Computed values

DFT-PBEsol run on (0001) face of beta-Si₃N₄ carrying 6.0 NH₂ sites and 6.0 NH sites per nm², band of the N-H stretch of weakly hydrogen-bonded NH bonded to Hf and Si (one mode per cell) at the reacting site after the step N-Hf(NH2)(NEtMe)2* + NH3 → N-Hf(NH2)2(NEtMe)* + HNEtMe (earlier: Hf(NEtMe)4 binds at N-H and loses NEtMe as HNEtMe, then NH3 replaces the grafted group's NEtMe with NH2, releasing HNEtMe), cell area 1.5 nm² (remark: such values missed their lab check in r2SCAN+rVV10; the product may have lower forms) finished: harm. freq. = 3425 1/cm
rev-vdW-DF2 run on Ru(0001), with a quarter layer of O in hcp hollows (2×2), band of the Al-C stretch of CH3 bonded to Al and Ru (mixed with the symmetric Ru-O stretch of O bonded to Al and three Ru; Al-C stretch of CH3 bonded to Al; the lower in wavenumber of 2 such; one mode per cell) at the reacting site after the step AlMe3 → AlMe2* + Me*, 1.0 nm² cell (remark: such values missed their lab check in r2SCAN+rVV10; the product may have lower forms) finished: harm. freq. = 497 1/cm
rev-vdW-DF2 run on low-cristobalite SiO₂(101) (single-silanol coverage: 4.9 nm⁻²), band of the Si-O stretch of O bonded to Hf and Si (mixed with the Hf-O stretch of O bonded to Hf and Si; one mode per cell) at the reacting site after the step O-HfI3* + H → O-HfI2* + HI (earlier: HfI4 binds at O-H and loses I as HI), cell area 1.6 nm² (remark: such values missed their lab check in r2SCAN+rVV10; the product may have lower forms) finished: harm. freq. = 992 1/cm
DFT-PBEsol run on clean Si(001)-2×1, band of the antisymmetric deformation of CH3 bonded to Ge (2 modes per cell) at the reacting site after the step GeH3CH3(g) → GeH2CH3* + H* (at the two atoms of one dimer (bare Si and bare Si)), 2.4 nm² cell (remark: the product may have lower forms) finished: intensity-weighted centroid of the harmonic frequencies = 1381 1/cm
DFT-PBEsol run on pristine β-Ga₂O₃(010), band of the antisymmetric deformation of CH3 bonded to N (4 modes per cell) at the reacting site after the step SiMe3(NMe2) → SiMe3* + NMe2*, cell area 1.4 nm² (remark: such values missed their lab check in r2SCAN+rVV10; the product may have lower forms) finished: intensity-weighted centroid of the harmonic frequencies = 1430 1/cm
r2SCAN+rVV10 run on hydroxylated α-Al2O3(1-102), with 4.1 terminal OH and 4.1 bridging OH per nm², gain peak (mostly the antisymmetric C-H stretch of CH3 bonded to Si; the lower in wavenumber of 2 such) in the infrared difference spectrum (after less before, reacting groups only, field normal to the surface, 20 cm-1 line width) of the step O-H* + SiMe3(NMe2) → O-SiMe3* + HNMe2, 1.2 nm² cell (remark: such values missed their lab check in r2SCAN+rVV10; the product may have lower forms) finished: harm. freq. = 3051 1/cm
DFT-PBEsol run on a-InGaZnO₄ (6.9 OH/nm²), band of the bend of OH bonded to Ga and In (the lower in wavenumber of 2 such; one mode per cell) at the reacting site after the step O-H* + SiH3(NiPr2) → O-SiH3* + HNiPr2, cell area 1.2 nm² (remark: such values missed their lab check in r2SCAN+rVV10; one small patch, and a learned potential made the glass; the product may have lower forms; less sure, as it couples to atoms that were held) finished: harm. freq. = 412 1/cm
rev-vdW-DF2 run on hydroxylated h-La₂O₃(0001) (10.0 OH nm⁻²), band of the antisymmetric La-O stretch of O bonded to Hf and three La (one mode per cell) at the reacting site after the step O-H* + O-HfCl3* → (O)2HfCl2* + HCl (earlier: HfCl4 binds at O-H and loses Cl as HCl), cell area 1.2 nm² (remark: such values missed their lab check in r2SCAN+rVV10; one of several forms of this termination; the product may have lower forms) finished: harm. freq. = 462 1/cm